Simulation summary

crystal	symmetry	system	functional	remark	result
Mg-Ti co-doped wurtzite GaN with 16.7% Mg and 16.7% Ti on the cation sites	-	(0001) growth plane, -2% biaxial strain, disorder represented by a single quasi-random Ga₃₂Mg₈Ti₈N₄₈ supercell	r²SCAN+rVV10	not checked against measurements	open-circuit LA velocity along c, vL^D 8.05 km/s
CHCHCH adsorbed on Cu(111)	-	-	r²SCAN+rVV10//rev-vdW-DF2	the same calculation in rev-vdW-DF2 missed its lab check	formation energy with CH₄(g) and H₂(g) as reference states 4.55 eV
gas-phase reaction HfCl3(NH2) → HfCl3 + NH2	-	-	a collision-limit estimate on CCSD(T)//PBE0-D3(BJ)	not checked against measurements	log10 of an upper bound on the high-pressure rate constant in s⁻¹ at 200 °C -31.9; log10 of an upper bound on the high-pressure rate constant in s⁻¹ at 300 °C -23.4; log10 of an upper bound on the high-pressure rate constant in s⁻¹ at 400 °C -17.4
N-vacancy defect near the interface between Si₃N₄ and Si(001)	-	3-coordinated site (all Si) in amorphous Si₃N₄, 1.6 Å away from interface 2	DFT (r2SCAN)	one site in one model; shallow levels aren't counted	charge state stable for all Fermi levels in the Si band gap 1 e
the gas-phase dissociative ionization e⁻ + SnH3(SH) → SnH3⁺ + SH + 2 e⁻	-	-	r²SCAN-D4//ωB97X-D3(BJ)	not checked against measurements	thermodynamic threshold (T = 0 K) 10.74 eV
w-aluminum nitride	-	Mg_Al defect, charge 0, spin 1/2, about C3v symmetry, nucleus: Al with 4 N at 1.89 to 1.90 Å, 2.87 Å from the atom with the most spin	DD-PBE0 on HSE06 geometries	-	e²qQ/h of ²⁷Al 1.22 MHz; spin density integrated over the atom's Voronoi cell -0.004 electrons
amorphous-phase InGaZnO₄	-	O atom (bonded to 3 In and 1 Zn; to 2 In, 1 Ga and 1 Zn without the defect; 2.34 Å from the defect) at an O vacancy (charge +2; the missing O was bonded to 2 In and 1 Zn; nearest metals In at 2.0 Å, In at 2.1 Å, Zn at 2.8 Å, Zn at 3.5 Å and Ga at 3.6 Å)	DFT (r2SCAN)	not checked against measurements; a learned potential made the glass; includes a lasting rearrangement of the glass; without the cell's charged background, about 0.2 eV higher per unit of positive charge; with the core hole its sign may differ	initial-state contribution to the O 1s binding energy shift from the average over O atoms in the defect-free film 0.23 eV; initial-state O 1s core-level binding energy shift relative to the same atom in the defect-free structure -0.07 eV
O_Si defect 4.2 Å beneath the Si-terminated MnP-type RhSi(011) surface	-	b < a < c setting, O relaxes off-site	rev-vdW-DF2	this method missed its lab check on pure metals	energy to replace one silicon atom with oxygen, using gaseous H₂O minus H₂ as the source and solid silicon as the sink 3.87 eV
TiN(001)/a-HfO₂/a-SiO₂/TiN(001) with 1.7 nm⁻² of excess O	-	O atom (bonded to 2 Si at 1.60 to 1.63 Å with an angle of 156°; 2.5 Å from the defect's centre; 4.5 Å into the amorphous SiO2 from the electrode's outer plane) at F on O's site (2.1 Å into the amorphous SiO2 from the electrode's outer plane) in a stack	LAK ΔSCF on r²SCAN geometries	atoms' shifts narrowly missed their lab check; one small model of the interface	O 1s core-level shift (CLS) referenced to the same atom in the defect-free cell 0.72 eV
OH-terminated a-WO₃ (4.1 OH/nm²) as a model for tungsten native oxide	-	reaction Ru(cymene)(chd) → C16H21Ru* + H* (by C-H scission; Ru(cymene)(chd) = (1,3-cyclohexadiene)(p-cymene)ruthenium), at a gas pressure of 10 Pa, in a 1.46 nm² simulation cell	transition-state theory on rev-vdW-DF2//r²SCAN+rVV10	this method missed its lab check on sticking probabilities; a lower path may exist; an electron probably moves on adsorption; one patch of a glass that a learned potential made; the adsorbed molecule is an ion; the product can fall back, so it assumes a further step that takes 1 s; with estimated vibrations	log10 of the site-normalized net reaction rate in s⁻¹ at 150 °C, with competing channels neglected -19.0; log10 of the site-normalized net reaction rate in s⁻¹ at 250 °C, with competing channels neglected -18.4; log10 of the site-normalized net reaction rate in s⁻¹ at 350 °C, with competing channels neglected -18.0; log10 of the site-normalized net reaction rate in s⁻¹ at 450 °C, with competing channels neglected -17.7
reaction IrF₆(g) + 3/2 N₂H₄(g) → Ir(s) + 3/2 N₂(g) + 6 HF(g), per Ir atom deposited	-	-	rev-vdW-DF2	this method missed its lab check, putting depositions too far uphill	electronic contribution to the reaction energy -6.31 eV; Gibbs reaction energy at 200 °C, all gases at 1 bar each -10.02 eV; Gibbs reaction energy at 300 °C, all gases at 1 bar each -10.71 eV; Gibbs reaction energy at 400 °C, all gases at 1 bar each -11.42 eV
Pca2₁ Hf₀.₅Zr₀.₅O₂ with 9.38% Ba on cation sites, compensated by vacancies on 4.69% of O sites	-	cell and ions relaxed to zero stress, single Zr₁₅Hf₁₄Ba₃O₆₁ SQS cell, single-domain state, 1 along the long axis, 3 along P measured from the fluorite phase	DFT (PBEsol)	not checked against measurements; a more distorted form of the stress-free polar phase is lower	C11 300 GPa; C22 275 GPa; C33 305 GPa; C23 98 GPa; C13 123 GPa; C12 136 GPa
a-Al₂O₃ (7.2 OH/nm²)	-	N atom (bonded to H and 2 C, and to Al of the surface) of intact adsorbed HNEtMe, θ = 0.90 nm⁻²	HSE06 ΔSCF on r²SCAN+rVV10 geometries	not checked against measurements; one small patch, and a learned potential made the glass; the surface is metastable, as it has a lower form	core-level N 1s binding-energy shift (relative to N bonded to H and 2 C in gaseous HNEtMe) 1.03 eV
HfCp2Cl2 adsorbed on bare Mo(110)	-	adsorbed without dissociation, 0.89/nm²	vdW-DF2	the same calculation in r2SCAN+rVV10 missed its lab check; at best metastable, as a reacted form is lower in r2SCAN+rVV10	adsorption energy, defined as E(adsorbate/surface) − E(surface) − E(free adsorbate) -0.98 eV
Au	Fm-3m	free-standing 1.91 nm thick (111) film, 8 atomic layers, 300 K, current along [10-1]	DFT (r2SCAN)	not checked against measurements	ballistic conductance per unit width G/W 22.1 G₀/nm; ballistic conductance per unit area 0.898 ×10¹⁵ S/m²; bulk-normalized ballistic conductance per area 0.995; bulk-normalized conductivity (CRTA, same τ as bulk) 0.964
gas-phase dissociative ionization e⁻ + LaCl2(OMe) → LaCl(OMe) + Cl⁺ + 2 e⁻	-	-	PBE0-D3(BJ)//ωB97X-D3(BJ)	not checked against measurements	thermodynamic threshold (T = 0 K) 18.20 eV
the aqueous conversion of [Ru(C3H2O4)(H2O)4] (octahedral, singlet, ligand bound by 2 carboxyl O) to [Ru(C3H2O4)(H2O)5] (octahedral, singlet, ligand bound by 1 carboxyl O)	-	balanced by liquid water; ligand, in any protonation state: malonate	PBE0-D3(BJ)/SMD//B3LYP-D4 with no outer waters	not checked against measurements	ΔG⦵ at 25 °C 17.4 kJ/mol
SnH₃Cl⁻(g) → SnH₃(g) + Cl⁻(g)	-	-	ωB97M-V//ωB97X-D3(BJ)	not checked against measurements	reaction energy for dissociation at 0 K 0.92 eV
gas-phase dissociation Ir(Me-amd)(C2H4)⁺ → Ir(C2H4)⁺ + Me-amd	-	Me-amd: N,N'-dimethylacetamidinato	ωB97M-V//ωB97X-D3(BJ)	not checked against measurements	reaction energy for dissociation at 0 K 4.83 eV
amorphous Si₃N₄ surface with 4.3 F/nm² and 4.3 NH/nm²	-	etch step (*N)3SiF + HCl(g) → (*N)2SiClF + *NH (HCl breaking the Si-N back bond), site: Si, initial bonds: F 1.58 Å, N 1.73 Å, N 1.77 Å, N 1.80 Å, bond broken: 1.77 Å, cell area: 1.16 nm²	r²SCAN+rVV10	one patch of a glass that a learned potential made; one site of one small amorphous model; the saddle covers only a later part of the step; the surface is metastable, as it has a lower form; so low a frequency is only rough	lower-bound value of the transition structure's imaginary frequency 111 1/cm
CoCl₂(101̄4)	-	top Co atom (originally bonded to 5 Cl) carrying 1 Me2amd (the surface has 1 Cl fewer; Me2amd = N,N'-dimethylacetamidinate), 1.49 nm^2 surface supercell	r²SCAN+rVV10	another spin state is close in energy	Bader charge on Co 1.20 e; overall QTAIM (Bader) charge of the ligands -0.43 e; outward displacement of the Co atom 0.21 Å; shortest Co-surface bond distance, d_min 2.36 Å; number of bonds anchoring the cobalt atom to the surface that remain 4
diffusion of the Mo self-interstitial along the coincidence interface of tetragonal MoSi2(110) with β-Si3N4(0001)	-	3:1 lattice match, 29.9° rotation, strains of 3.1% and 2.8% in Si₃N₄	RPBE	the same calculation in r2SCAN missed its lab check; an idealized interface; metastable, as the host can rebuild around the defect; a path might leave an antisite behind	migration energy along [1̄11] 2.35 eV; migration barrier in the plane, perpendicular to [1̄11] 2.35 eV; migration barrier along the easiest direction, referenced to bulk 1.09 eV; migration barrier in the easiest direction minus the bulk's, plus the segregation energy -5.60 eV
otherwise H-passivated Si(001)-2×1 surface with non-rebonded SB steps	-	reaction Cl* + H* → HCl(g) (recombinative desorption) at two neighbouring atoms of a step's edge (Si-Cl and Ge-H), periodic surface cell, 4.73 nm²	RPBE//r²SCAN+rVV10	r2SCAN+rVV10 missed its lab check on barriers; a spin crossing wasn't calculated; a state with two lone dangling bonds may have a lower, spin-polarized form; its electronic state is in doubt; no saddle was found	forward activation energy 2.23 eV
gas-phase reaction CoBr2 + H2 → CoHBr + HBr	-	-	PBE0-D3(BJ)	not checked against measurements; the saddle lies below the separated products; oxidative addition wasn't searched	apparent enthalpy barrier of the single step at 298 K, relative to infinitely separated reactants 133.2 kJ/mol; ΔS‡ (298 K, 1 bar), one step, relative to separated reactants -78 J/(mol K)